Crystal & Space group & System & Method & Remark & Result \\
\hline
a-Al2O3 with an OH site density of 7.2 sites/nm² & - & reaction MoF6 → MoF5* + F* at a full inhibitor layer of (dimethylamino)trimethylsilane (bound by SiMe3(NMe2) + H* → SiC3H9* + C2H7N; 2.7 per nm²), 1.11 nm² supercell, gas pressure 10 Pa & transition-state theory on rev-vdW-DF2//r2SCAN+rVV10 & not checked against measurements; one patch of a glass that a learned potential made; the slab has a lower form; with estimated vibrations & log10 of the net rate per site in s⁻¹ at 250 °C, for this reaction in the absence of competing ones -22.6; log10 of the net rate per site in s⁻¹ at 400 °C, for this reaction in the absence of competing ones -17.8; log10 of the net rate per site in s⁻¹ at 550 °C, for this reaction in the absence of competing ones -15.2 \\
elementary step CHC* → CH* + C* over Mo(110) in the presence of 6.2 preadsorbed O* per nm² & - & surface cell area 1.12 nm² & harmonic transition-state theory on optB88-vdW//rev-vdW-DF2 & the same calculation in rev-vdW-DF2 missed its lab check on clean surfaces' barriers; the layer rearranges into a higher form than its reference, and a lower one may exist & log10(k_rev/s⁻¹) at 300 °C, per site at unit coverages -1.2 \\
gas-phase electron-impact dissociative ionization e + FeF(CO)3 → Fe(CO)3⁺ + F + 2e & - & - & B2GP-PLYP-D3(BJ)//ωB97X-D3(BJ) & not checked against measurements; a ground state's spin is unsure; spin-contaminated & thermodynamic energy threshold E_thr at 0 K 11.21 eV \\
H2/(2×2)-O/Ru(0001) with a quarter monolayer of hcp-site O & - & molecular adsorption, coverage 0.99 nm⁻² & rev-vdW-DF2 & not checked against measurements; partly dissociated, with a bond stretched by over 18% & ΔE_ads (negative means binding) -0.55 eV \\
nitrogen-on-oxygen substitutional defect in amorphous indium-gallium-zinc oxide (In:Ga:Zn molar ratio of 5:1:3) & - & O site originally coordinated by Zn (2.10 Å) and three In (2.10, 2.12 and 2.33 Å) & HSE06 (relaxed in HSE06) & a learned potential made the glass; not checked against measurements, and a related check on crystals missed; the RPA puts such levels lower in energy; one site in one model & transition level (-/+) below E_c 0.98 eV \\
hafnium disilicide (HfSi2) & Cmcm, orthorhombic & point defect Hf_i & LAK + defect scattering theory & not checked against measurements; less reliable, as a host atom has left its site; another form may be the real one & Δρ_0,avg/c in the dilute limit 78.9 μΩ cm per at.% \\
GeH4 + SiH4 → GeH3SiH3 + H2 (silylation, gas phase) & - & - & PW6B95-D3(BJ)//ωB97X-D3(BJ) & not checked against measurements & activation enthalpy ΔH‡ at 298 K for the singlet pathway from isolated reactants 281.4 kJ/mol \\
fluorinated β-Ga2O3(010), θ(F) = 11.6 nm⁻² & - & ligand transfer F* + Ga(CH3)3 → CH3* + GaF(CH3)2, which hands CH3 to a top Ga atom (originally bonded to 3 F and 2 O), 1.37 nm² surface cell & RPBE//r2SCAN+rVV10 & r2SCAN+rVV10 missed its lab check on barriers; no saddle was found; the barrier from the intact adsorbed state is unknown; the product has a lower form; the surface is metastable, as it has a lower form & E_a,overall (largest rise from any state to a later one, incl. desorption) 1.61 eV \\